First-principles data

Task: estimate the LAK on r2SCAN geometries result for an O atom (bonded to 3 Ga at 1.80 to 1.93 Å) in amorphous gallium zinc oxide with an atomic Ga:Zn ratio of 5:1 (undefected host, quenched structure no. 7) (remark: such values missed their lab check; a learned potential made the glass).
Answer: quadrupole coupling C_Q of ¹⁷O 5.27 MHz

Q: What does DFT-r2SCAN give for C on P's site next to P on In's site in zinc-blende InP (space group F-43m) (charge +1, C3v symmetry, local vibrational mode: the 6th highest of 8 found about its light atoms, mostly of atoms other than the defect's P and C, 2-fold degenerate, in a phonon gap) (remark: further local modes may be missing)?
A: The share of the mode's kinetic energy (on a P 2.33 Å from the defect's P, the highest in share of 3 such) is 0.28, the share of the mode's kinetic energy (on a P 2.33 Å from the defect's P, the 2nd highest in share of 3 such) is 0.28 and the share of the mode's kinetic energy (on a P 2.33 Å from the defect's P, the 3rd highest in share of 3 such) is 0.28.

Task: estimate the DFT-PBEsol result for La,Cl-codoped t-Hf0.5Zr0.5O2 (P42/nmc) with 6.25% La on the cation sublattice and 3.12% Cl on the anion sublattice (zero external stress, random alloy modelled by one Hf15Zr15La2O62Cl2 SQS) (remark: the same calculation in r2SCAN+rVV10 missed its lab check; the tetragonal cell is distorted, and is tetragonal only on average).
Answer: energy relative to the polar Pca21 phase 22.1 meV per formula unit

Q: What does r2SCAN ΔSCF give for a metal with a share of the trapped electrons at an O vacancy holding one H (charge -1; with two electrons trapped on metals) in amorphous In-Ga-Zn oxide (In:Ga:Zn = 4:1:1) (remark: not checked against measurements; a learned potential made the glass; without the cell's charged background, about 0.2 eV higher per unit of positive charge; most sites may ionize in a larger cell; some sites aren't minima in HSE06; some sites include a lasting rearrangement of the glass; most sites are probably less stable than at charge +1)?
A: The core-level Ga 2p binding-energy shift (relative to its element's mean in the defect-free film, mean over 9 sites where that is Ga) is -0.38 eV, the core-level Ga 2p binding-energy shift (relative to its element's mean in the defect-free film, lowest of 9 sites where that is Ga) is -0.64 eV, the core-level Ga 2p binding-energy shift (relative to its element's mean in the defect-free film, highest of 9 sites where that is Ga) is -0.02 eV, the core-level In 3d binding-energy shift (relative to its element's mean in the defect-free film, mean over 33 sites where that is In) is -0.27 eV, the core-level In 3d binding-energy shift (relative to its element's mean in the defect-free film, lowest of 33 sites where that is In) is -0.79 eV and the core-level In 3d binding-energy shift (relative to its element's mean in the defect-free film, highest of 33 sites where that is In) is 0.24 eV.

Q: What does PBE0-D3(BJ)//ωB97X-D3(BJ) give for the gas-phase protolysis Rh(hfac)(CO)2 + (CH3)2NNH2 → Rh(CH3N(CH3)NH)(CO)2 + Hhfac (Hhfac: hexafluoroacetylacetone (enol), hfac: hexafluoroacetylacetonate) (remark: the same calculation in ωB97M-V missed its lab check on activation energies; a lower saddle may exist; one step's saddle wasn't found in DFT)?
A: The transition-state enthalpy at 298 K (relative to the separated reactants, singlet path, step 1 of 2) is 42.7 kJ/mol.

Task: estimate the r2SCAN ΔSCF on r2SCAN+rVV10 geometries result for a surface Ta atom (bonded to 5 N, and to Mo of the adsorbate; 0.5 Å below the adsorbate-free surface's top heavy atom) beside the adsorbed product of the step MoO2Cl2 → MoO2Cl* + Cl* on bare cubic TaN(100), distorted (coverage 0.65 per nm²) (remark: its lab check passed, but had no case like this; the thin slab distorts; the surface is metastable, as it has a lower form; the program warned about the relaxation's electronic state; the slab is probably too thin, so it may be 0.4 eV off; the product may have lower forms).
Answer: core-level Ta 4f7/2 binding-energy shift (relative to the substrate's own line) -0.53 eV, initial-state part of the Ta 4f7/2 shift (relative to the substrate's own line) -0.73 eV and final-state (screening) part of the Ta 4f7/2 shift (relative to the substrate's own line) 0.20 eV

Task: estimate the transition-state theory on RPBE//r2SCAN+rVV10 result for the reaction O-AlMe(OiPr)* + H2O2 → O-Al(OMe)(OiPr)* + H2O (oxidant's insertion; following O-H* + AlMe2(OiPr) → O-AlMe(OiPr)* + CH4; the grafted Al is bonded to one O and one OH of the surface) on hydroxylated α-Al2O3(0001), with 15.3 bridging OH per nm² (1.37 nm² cell) (remark: not checked against measurements).
Answer: log10 of the rate constant of crossing the barrier in s⁻¹ (from the adsorbed state, 400 °C) 8.5

Task: estimate the DFT-r2SCAN result for an In atom (bonded to 6 O; 3.26 Å from the defect) at interstitial H (charge -1; as H on metal; nearest metals Ga at 1.9 Å, Ga at 2.0 Å, In at 2.0 Å, Zn at 2.6 Å and In at 3.3 Å) in amorphous indium gallium zinc oxide with an atomic ratio of In:Ga:Zn = 2:3:1 (remark: not checked against measurements; a learned potential made the glass; usually not the lowest form at this charge; without the cell's charged background, about 0.2 eV higher per unit of positive charge; with the core hole its sign may differ).
Answer: initial-state In 1s binding-energy shift (relative to its element's mean in the defect-free film) 0.07 eV and initial-state In 1s binding-energy shift (relative to the same atom without the defect) 0.03 eV